Simulation summary

amorphous InGaZnO4 of low density (5.53 g/cm³), Ga atom (bonded to 4 O; 3.59 Å from the defect) at an O vacancy (charge 0; the missing O was bonded to 1 In, 1 Ga and 2 Zn; nearest metals Ga at 1.6 Å, Zn at 1.8 Å, In at 2.2 Å, Zn at 2.6 Å and Ga at 3.5 Å) by HSE06 on r²SCAN geometries (remark: such values missed their lab check; a learned potential made the glass) → C_Q (e²qQ/h) of ⁷¹Ga 14.5 MHz